ordered In0.625Ga0.375As (space group Pm) was studied in revPBE0 (remark: doubtful: it includes the strain energy of another functional's geometry), where its total energy with respect to the Pmm2 configuration with 38% unlike-atom pairs equals 4.399 meV/atom.